DFT results

[DFT (r2SCAN)] CaLaMnNbO6 in Pc, neutral O vacancy, O-rich: energy of formation = 6.28 eV
[DFT (r2SCAN)] CrCaTeO6 in P-31c, start: r²SCAN: Eg (r2SCAN starting point of G0W0) = 0.86 eV
[r2SCAN+rVV10] SnZnSbP in Cc: formation energy per atom = -0.15 eV per atom
[DFT (r2SCAN)] MnNbGe in P-62m: bulk modulus = 153 GPa